Computed values

formula, symmetry, system, method, result
monoclinic Sc5TiAs6, "C2/m, #12", "(010) slab, 11.4 Å thick", HSE, computed energy band gap 0.00 eV
hexagonal BaCeN2, "P6_3/mmc, #194", "(11-20) slab, 9.1 Å thick", r²SCAN, surface formation energy 0.86 J/m^2